Q: What does r²SCAN+rVV10 give for SiH3 on an unpassivated Si(100) wafer surface, p(2×2) with buckled dimers (coverage 0.85 per nm², reacted: split into SiH (on Si) and 2 × H (on Si), 2 Si-H bonds opened) (remark: this method missed its lab check; other products may be lower)?
A: The adsorption energy of the reacted state relative to the gas-phase molecule (negative if exothermic) is -3.65 eV.